Calculations on tetragonal Co2Nb2Pt in P4/mbm, no. 127 with r2SCAN yield a net magnetic moment of 0.00 μB per atom. With r2SCAN, we obtain for monoclinic O6Pm2Rb3Sm in C2/m, no. 12 an electron mass (at 2° from the normal to the ab plane) of 0.62 m_e and an electron mass (across that direction) of 0.60 m_e.